Calculated properties

BLYP predicts that CaLaIr (space group I4mm) (with the lattice vectors of CaLaNi) (remark: doubtful) has a near-Fermi-level density of states (DOS, window half-width ≈ 0.2 eV) of 0.627 states/eV per atom and an avg. Fermi velocity vF of 2.150 10⁵ m/s.
DFT-PBEsol predicts that Nb2Ni3 (space group Immm) has a near-Fermi-level density of states (DOS, window half-width ≈ 0.2 eV) of 0.795 states/eV per atom, a GH of 72.30 GPa, a Young's modulus (Voigt–Reuss–Hill average) of 195.1 GPa, a Voigt-Reuss-Hill Poisson ratio ν_VRH of 0.349, a longitudinal sound velocity vl (polycrystalline) of 5.844 km s⁻¹ and a transverse sound velocity vt of the polycrystalline aggregate of 2.811 km s⁻¹. When Nb2Ni3 (amorphous) is measured, the Young's modulus is 125 GPa.
MS-PBEl predicts that PdPt2Te3Se3 (space group R3) has a near-Fermi-level density of states (DOS, window half-width ≈ 0.2 eV) of 0.377 states/eV per atom.
MS-PBEl predicts that dicobalt nitride (space group Pnnm) (+5.4% shear deformation between [001] and [100]) has a near-Fermi-level density of states (DOS, window half-width ≈ 0.2 eV) of 0.750 states/eV per atom, an E_strain of 8.939 meV atom⁻¹ and a shear stress of 5.770 GPa.
WC gives Fe2Ni3Au (space group P4/mmm) a near-Fermi-level density of states (DOS, window half-width ≈ 0.2 eV) of 0.814 states/eV per atom, a DOS spin polarization near EF of -58.21 % and a largest local spin magnetic moment μ_spin of 2.645 μ_B.
DFT (r2SCAN) gives L12 ZnPt3 (space group Pm-3m) (on the lattice of MnPt3) a near-Fermi-level density of states (DOS, window half-width ≈ 0.2 eV) of 0.851 states/eV per atom and an avg. Fermi velocity vF of 4.575 10⁵ m/s.
DFT (LDA) predicts that Ba3Y (space group Pmm2) has a near-Fermi-level density of states (DOS, window half-width ≈ 0.2 eV) of 1.595 states/eV per atom.
SCAN gives MoIr2Al (space group P4/mmm) (with the lattice vectors of MoNi2Al) a near-Fermi-level density of states (DOS, window half-width ≈ 0.2 eV) of 0.270 states/eV per atom and an avg. Fermi velocity vF of 7.475 10⁵ m/s.
hybrid DFT (HSE06) predicts that Ba2CuPdGe6 (space group Amm2) has a near-Fermi-level density of states (DOS, window half-width ≈ 0.2 eV) of 0.276 states/eV per atom.
DFT (r2SCAN) predicts that HfZrGeN (space group P-6m2) (on the lattice of HfZrSnN) has a near-Fermi-level density of states (DOS, window half-width ≈ 0.2 eV) of 0.385 states/eV per atom.
PBEsol+SOC predicts that BeAg2SnTe4 (space group I-42m) has a near-Fermi-level density of states (DOS, window half-width ≈ 0.2 eV) of 0.190 states/eV per atom.
hybrid DFT (HSE06) predicts that InGa2PBi2 (space group I-4m2) has a near-Fermi-level density of states (DOS, window half-width ≈ 0.2 eV) of 0.027 states/eV per atom.
DFT-PBEsol predicts that Mg2NiCu (space group P4/mmm) has a near-Fermi-level density of states (DOS, window half-width ≈ 0.2 eV) of 0.462 states/eV per atom, an avg. Fermi velocity vF of 6.296 10⁵ m/s, a GH of 36.13 GPa, a Young's modulus (Voigt–Reuss–Hill average) of 95.11 GPa, a C11 of 104.2 GPa and a C12 of 77.22 GPa.
OFR2 gives LuPd2Ga2 (space group I4/mmm) (with the lattice vectors of LuPd2Si2) a near-Fermi-level density of states (DOS, window half-width ≈ 0.2 eV) of 0.583 states/eV per atom.
hybrid DFT (HSE06) gives VCrNi8 (space group P4/m) ((001)-plane biaxial strain: +2.4%, cell clamped out of plane) a near-Fermi-level density of states (DOS, window half-width ≈ 0.2 eV) of 0.555 states/eV per atom, an E_strain of 16.88 meV atom⁻¹ and a mean biaxial stress (tension positive) of 10.05 GPa.
DFT (r2SCAN) gives Ti3In5 (space group Pmmm) a near-Fermi-level density of states (DOS, window half-width ≈ 0.2 eV) of 0.543 states/eV per atom.
DFT-PBEsol predicts that HfIn3N4 (space group Pm-3m) (under biaxial strain of +0.8% in the (110) plane) has a near-Fermi-level density of states (DOS, window half-width ≈ 0.2 eV) of 0.263 states/eV per atom, an E_strain of 1.371 meV atom⁻¹ and a mean biaxial stress (tension positive) of 2.182 GPa.
GFN1-xTB (tight binding) gives zirconium diselenide (space group R3m) (remark: doubtful: it relaxed to a cell whose proportions differ from the given one's by over 8%) a near-Fermi-level density of states (DOS, window half-width ≈ 0.2 eV) of 1.322 states/eV per atom and an avg. Fermi velocity vF of 0.419 10⁵ m/s.
hybrid DFT (HSE06) predicts that Y3SeP2 (space group Immm) has a near-Fermi-level density of states (DOS, window half-width ≈ 0.2 eV) of 0.214 states/eV per atom.
DFT (r2SCAN) gives TiN (space group P-6m2) a near-Fermi-level density of states (DOS, window half-width ≈ 0.2 eV) of 0.445 states/eV per atom, an avg. Fermi velocity vF of 2.925 10⁵ m/s, a DOS spin polarization near EF of 39.65 %, a largest local spin magnetic moment μ_spin of 0.618 μ_B and a relative energy (rocksalt phase = 0) of 340.1 meV atom⁻¹.
hybrid DFT (HSE06) gives 1T-PdSe2 (space group P-3m1) (+2.25% shear strain between [0001] and [1-100]) a near-Fermi-level density of states (DOS, window half-width ≈ 0.2 eV) of 0.294 states/eV per atom, an avg. Fermi velocity vF of 4.993 10⁵ m/s, an E_strain of 0.372 meV atom⁻¹ and a shear stress of 0.345 GPa.
DFT (r2SCAN) predicts that rutile molybdenum dioxide (space group P4_2/mnm) has a near-Fermi-level density of states (DOS, window half-width ≈ 0.2 eV) of 0.208 states/eV per atom, a DOS spin polarization near EF of 100 % and a largest local spin magnetic moment μ_spin of 1.365 μ_B.
DFT-PBEsol predicts that Ag2Al (space group P2_1/m) has a near-Fermi-level density of states (DOS, window half-width ≈ 0.2 eV) of 0.258 states/eV per atom.
DFT-PBEsol predicts that Nb4Mo (space group I4/m) (-1% biaxial strain in the (001) plane) has a near-Fermi-level density of states (DOS, window half-width ≈ 0.2 eV) of 1.107 states/eV per atom, an E_strain of 2.490 meV atom⁻¹ and a mean biaxial stress (tension positive) of -2.682 GPa.
BEEF-vdW gives YZrCu2 (space group Amm2) (with the lattice vectors of YZrPd2) a near-Fermi-level density of states (DOS, window half-width ≈ 0.2 eV) of 1.094 states/eV per atom and an avg. Fermi velocity vF of 2.001 10⁵ m/s.
MS0 predicts that L21 TiCu2Al has a near-Fermi-level density of states (DOS, window half-width ≈ 0.2 eV) of 0.395 states/eV per atom and an avg. Fermi velocity vF of 5.388 10⁵ m/s.
BEEF-vdW predicts that Hf2SiAs3 (space group P-4m2) has a near-Fermi-level density of states (DOS, window half-width ≈ 0.2 eV) of 0.315 states/eV per atom.
DFT (r2SCAN) predicts that LuTi2Mn3 (space group P4/mmm) (remark: doubtful) has a near-Fermi-level density of states (DOS, window half-width ≈ 0.2 eV) of 1.005 states/eV per atom, a DOS spin polarization near EF of -37.88 % and a largest local spin magnetic moment μ_spin of 3.515 μ_B.
DFT (r2SCAN) predicts that ScTi2B4 (space group Immm) has a near-Fermi-level density of states (DOS, window half-width ≈ 0.2 eV) of 0.415 states/eV per atom.
DFT (r2SCAN) predicts that Zr2SiN (space group R-3m) (with the lattice vectors of Zr2AlN) has a near-Fermi-level density of states (DOS, window half-width ≈ 0.2 eV) of 0.437 states/eV per atom and an avg. Fermi velocity vF of 5.971 10⁵ m/s.
MS-PBEl gives Sc3Au2Zn (space group P4/mmm) a near-Fermi-level density of states (DOS, window half-width ≈ 0.2 eV) of 0.628 states/eV per atom.
HISS+SOC predicts that Cu3Ni3Sn2 (space group Fmmm) (remark: doubtful: it relaxed to a cell whose proportions differ from the given one's by over 8%) has a near-Fermi-level density of states (DOS, window half-width ≈ 0.2 eV) of 0.322 states/eV per atom.